1. Zr3Sn3N8 (R-3m): BLYP formation energy from the elements -0.50 eV per atom
2. AuHfTeSe (R3m, rhombohedral), at 8 GPa: DFT (PBEsol) atomic volume 20.4 Å³ per atom